crystal	space group	method	stiffness matrix element C46 [GPa]
Sc₆SnSb₅	C2/m	r2SCAN+rVV10	23.1